Computed values

Calculations on ordered Cd2Sn0.5Ge0.5O4 in C2/m (+0.5% biaxial strain parallel to (010)) with r2SCAN+D3(BJ) yield an average volume per atom of 13 A^3/atom.
With HSE06, we obtain for Cd7S4TeSe2 in Cm (remark: without LO-TO splitting) an ω_max(Γ) of 285 cm^-1.
With r2SCAN+D3(BJ), we obtain for Bi7AsS12 in Pm a Γ-point frequency of the computational cell's topmost phonon branch of 363.5 cm^-1.
With HSE06, we obtain for ordered CoPSe0.5S0.5 in P21 (remark: doubtful) an electron effective mass of 1.83 m_e.